r2SCANh predicts that BaHg3Ti4O12 [Im-3] has a volume of 11.6 Å³ per atom.